[DFT (PBEsol)] L12 Pt₃Ag (Pm3̄m, no. 221), -1% uniaxial strain along [110] (remark: without LO-TO splitting): top zone-centre optical mode = 210 cm-1
[HSE12] monoclinic Cu-Sn compound Cu₃Sn₄ (C2/m, no. 12): atomic volume = 19.9 Å3/atom